1. Cu2GeTe3 in Imm2, -2.25% uniaxial strain along [001]: r2SCAN-L mean density of states in a window of roughly ±0.2 eV centred on E_F 0.181 states/eV per atom
2. Rh3BaB2 in P6/mmm, #191, biaxially strained by +2% in the (0001) plane: DFT-r2SCAN mean density of states in a window of roughly ±0.2 eV centred on E_F 0.275 states/eV per atom, E_strain 13.20 meV atom⁻¹, average in-plane normal stress (+ tensile, − compressive) 7.381 GPa